Calculated properties

C18H26N6O10 (space group No. 2) / r²SCAN+rVV10 / electron effective mass 3.50 electron masses
Sr2CuSbS5 (space group No. 36) / r²SCAN / electrons per atom (filled shells, Cu 3d) 9.6 / band centre from the valence band top (filled shells, Cu 3d) -2.20 eV / electrons per atom (filled shells, Sb 5s) 1.6 / band centre from the valence band top (filled shells, Sb 5s) -10.10 eV / electrons per atom (filled shells, Sb 5p) 2.4 / electrons per atom (filled shells, S 3p) 4.9
Mg4RhPdSi2 (space group No. 187) / r²SCAN / mean interband ε2 from 800 to 2500 nm 15
Dy4B4O11F2 (space group No. 15) / r²SCAN / formation energy -3.5 eV per atom